Formula; Space group; Case; Method; Remark; Result
GaGeSb(10-11) surface; R-3m; d_slab = 14.5 Å; r²SCAN; -; work function 4.6 eV
Hg4Cd2STe5; P3m1; -; DFT-LDA; -; calculated gap between filled and empty levels 0.000 eV
Zn3TeSe2; I212121; -; GGA-PBEsol; doubtful; hole mass (harmonic mean over directions) 0.336 m_e
Sc3NO3(0 1 0) surface; P21/m; d_slab = 6.3 Å; GGA-PBEsol; -; surface energy 1.9 J/m²